Formula & Symmetry & Theory & Calculated band gap [eV] \\
\hline
monoclinic C$_2$H$_7$NS & Cc, no. 9 & r²SCAN+rVV10+SOC & 3.94 \\